Crystal; Space group; System; Functional; Mean NN distance [Å]; Height difference between the highest and lowest nuclei in the film [Å]; Smallest interatomic separation [Å]
Co₃Ag₂Cu₂; R3m, rhombohedral; (112̄0) slab, 5.2 Å film; PBEsol; 2.408; 4.401; 2.244